- RbIO3 (R3m): r2SCAN+rVV10 crystal density 4.80 g/cm^3, E_coh 3.23 eV atom⁻¹ [observed: density = 4.56 g/cm³]
- Sr2CuTiO5 (P4mm), double counting: following, kelvin: 600: PBEsol+DMFT at 600 K, paramagnetic energy gap from paramagnetic DMFT 0.0 eV, DFT+DMFT mass enhancement factor 2.0, linear specific-heat coefficient γ (DMFT, per f.u.) 3.8 mJ/(mol K²), largest long-lived local moment of the paramagnet along a single axis from dynamical mean-field theory 0.2 μB, maximum instantaneous local moment along a single axis (DMFT) 0.79 μB